Simulation summary

r2SCAN+rVV10 run on 5-layer stack of BN in Ab Bc Cb Ac Ca stacking, site letters run upward through the stack, cations lowercase and anions uppercase finished: lattice constant (fixed at the lone layer's) = 2.498 Å
r2SCAN+rVV10 run on 4-layer stack of H-MoTe2 in AbA CaC BcB CbC stacking, site letters run upward through the stack, cations lowercase and anions uppercase finished: lattice constant (fixed at the lone layer's) = 3.536 Å